Computed values

According to DFT-r2SCAN, CdZn3Se4 (R3m) (-2.4% biaxial strain in the (11-20) plane) has an E_strained − E_unstrained of 9.608 meV atom⁻¹ and an average in-plane stress (tensile positive) of -2.658 GPa.
At the DFT (LDA) level, CaZnP (No. 12) (uniaxially strained by +1% along [010]) shows an E_strained − E_unstrained of 0.421 meV atom⁻¹ and a uniaxial tensile stress (negative in compression) of 0.749 GPa.
At the Stillinger-Weber (force field) level, zinc-blende CdSe (uniaxial ε_[110] = +2%, ε_⊥ = 0) shows an E_strained − E_unstrained of 3.293 meV atom⁻¹ and a uniaxial tensile stress (negative in compression) of 1.881 GPa.
According to PET-MAD-S 1.6 (machine-learned potential), NiAs-type TiS (uniaxially strained by -1.2% along [1-100]) has an E_strained − E_unstrained of 1.093 meV atom⁻¹ and a uniaxial tensile stress (negative in compression) of -1.876 GPa.